Simulation summary

TM run on hexagonal Hf2S in P63/mmc, strontium-on-hafnium substitution, 1 in 16 (remark: doubtful: it includes the strain energy of another functional's geometry) finished: energy of substitution = 2.14 eV
PET-MAD-S 1.6 (machine-learned potential) run on rhombohedral La8As3P3N in R-3m, neutral lanthanum vacancy (5-fold site), 30-atom cell, from the pure elements finished: formation enthalpy = 3.30 eV
MACE-MPA-0 (machine-learned potential) run on cubic GaAl3Fe8Cr4 in P-43m finished: VRH shear modulus G = 46.69 GPa, polycrystalline Young's modulus (Hill) = 126.4 GPa, maximum phonon frequency at Γ (simulation cell) = 347.3 cm⁻¹, mixing energy relative to CrFe2Al and CrFe2Ga in the F-43m structure = 2.699 meV per atom, Poisson's ratio (Hill) = 0.354
DFT (LDA) run on Ti2ZrMoC4 in R3m (remark: doubtful: it includes the strain energy of another functional's geometry) finished: formation energy = -0.73 eV per atom
DFT (LDA) run on Ag2In4BiSbTe4 in C222 finished: ΘD (elastic) = 167.8 K
DFT (r2SCAN) run on tetragonal Mo5TiGe2 in P-4m2 finished: D(E) averaged from about 0.4 eV below to about 0.4 eV above EF = 0.443 states/eV per atom
hybrid DFT (HSE06) run on rhombohedral RuKO3 in R-3m, iridium-on-ruthenium substitution, 1 in 8 finished: D(E) averaged from about 0.4 eV below to about 0.4 eV above EF = 0.260 states/eV per atom
r2SCAN+D3(BJ) run on orthorhombic MoW2NbS8 in Imm2, bismuth-on-tungsten substitution, 1 in 4 finished: energy of substitution = 5.76 eV
DFT (r2SCAN) run on tetragonal Ru6NbTa2Ti3 in P4mm, neutral antisite ruthenium on the titanium sublattice (site 3 of 3), 24-atom cell finished: mean outward relaxation of the nearest neighbours around the defect = 0.082 Å, largest displacement of a host atom = 0.239 Å
hybrid DFT (HSE06) run on Ti2RuSi2 in P4/mbm, (100) surface, 6.1 Å film finished: work function = 4.35 eV
HSE06@PBE run on SnS2, atomically thin sheet finished: ionization potential (IP) = 7.36 eV
DFT (r2SCAN) run on LaScRhSi2 in I-4m2, neutral Rh vacancy, 25-atom cell, from the pure elements finished: formation enthalpy = 2.59 eV